Formula  Case  Functional  Remark  Mo 3d5/2 XPS peak position on a Fermi-referenced binding-energy scale calibrated with one measured line [eV]  EB(Mo 3d5/2) − EB(substrate Mo 3d5/2) [eV]
bare Mo(110)  surface Mo atom (bonded to 10 Mo, and to 2 F of the adsorbate; 0.1 Å above the adsorbate-free surface's top heavy atom) beside reacted ClF3 (split into Cl (on Mo) and 3 × F (on Mo)), coverage 0.89 per nm²  RPBE ΔSCF on r2SCAN+rVV10 geometries  its lab check passed, but had no case like this; other products may be lower  227.91  0.01